Ba3Zn2Sn4 (C2/m), +1% biaxial strain in the (001) plane; optB88-vdW; density of states within about 0.2 eV of the Fermi level: 0.247 states/eV per atom
AlPt₂Cu₅ (C2/m); PBEsol; density of states within about 0.2 eV of the Fermi level: 0.325 states/eV per atom